Simulation summary

Calculations on Rh3IrAl4 in Pmmm with r2SCAN yield a ⟨ε_2^inter⟩ (800–2500 nm) of 21.
With r2SCAN, we obtain for rhombohedral YAlS₃ in No. 148 an ab-plane effective electron mass of 0.65 m_e and an electron effective mass along [001] of 7.9 m_e.
Calculations on tetragonal Hf₅FeZn₄ in No. 123 with r2SCAN yield a saturation magnetisation μ_0M_s of 0.035 T and a P(E_F) of 2 %.
With r2SCAN, we obtain for Mg8Rh2Cu in C2/m a mean Bader basin volume V_Bader of Mg of 7.3 Å^3, a mean Bader basin volume V_Bader of Rh of 47.7 Å^3 and a mean Bader basin volume V_Bader of Cu of 41.2 Å^3.
Calculations on monoclinic NaLiGaBr₃ in No. 11 with r²SCAN+rVV10 yield a splitting of the top two valence bands of 0.03 eV.
With r2SCAN, we obtain for TaNi7P2 in I4/mmm a (ρλ)_max (worst transport axis) of 31.2 ×10⁻¹⁶ Ω m².
Calculations on hexagonal SrNi₄Ga₆ in No. 187 with r2SCAN yield an imaginary part of the interband dielectric function at 3 eV of 11 and an imaginary part of the interband dielectric function at 5 eV of 8.1.
Calculations on hexagonal ordered Hf₀.₅Ti₀.₅B₂ in No. 191 with r2SCAN yield a hafnium electric field gradient (V_zz) of 11.4 ×10²¹ V/m², a Hf-site field-gradient asymmetry parameter of 0.00, an absolute value of eQV_zz/h at the hafnium nucleus of 932 MHz, a highest ν_NQR(Hf) of 200 MHz, a titanium electric field gradient (V_zz) of 1.64 ×10²¹ V/m² and a Ti-site field-gradient asymmetry parameter of 0.00.